We ran r2SCAN meta-GGA on Mg7Au (space group Fm-3m) and found that its plasma frequency is 7.14 eV, its rms Fermi velocity is 9.87 ×10⁵ m/s and its resistivity times mean free path is 10.2 ×10⁻¹⁶ Ω m².